First-principles data

formula & system & theory & mean Nb–Cl bond distance [angstrom] & average Nb–O distance to the oxo ligands [angstrom] & mean Nb–O(hydroxido) bond length [angstrom] & mean Nb–O(H2O) bond length [angstrom] & no. of H-bonds donated to outer H₂O & no. of H-bonds accepted from outer H₂O \\
\hline
aqueous [NbOCl$_{2}$(OH)(H$_{2}$O)$_{2}$] complex & octahedral, singlet & B3LYP-D4/C-PCM with 12 explicit outer waters & 2.471 & 1.736 & 1.877 & 2.254 & 5 & 4 \\